First-principles data

[DFT-PBEsol] LiNiGa2 in Fm-3m, cubic: density of states N(E) averaged over approximately E_F ± 0.4 eV = 0.253 states/eV per atom